| formula | space group | system | method | remark | result |
|---|---|---|---|---|---|
| monoclinic CaSe2 | C2/m, #12 | - | HSE | doubtful: it includes the strain energy of another functional's geometry | formation energy -1.32 eV atom⁻¹ |
| monoclinic RbI2 | C2/m, #12 | on the lattice of CsI2 | r²SCAN | without LO-TO splitting | highest phonon wavenumber at q = 0 (without LO–TO splitting) 163 cm-1 |
| Mg2Sc6O | Fm-3m | - | HSEsol | - | frequency of the lowest Γ-point optical mode (negative values denote imaginary frequencies) 59.74 cm-1 |
| tetragonal Al2InZr | P4/mmm, #123 | - | DFT-LDA | - | atomic volume 18.0 Å^3/atom |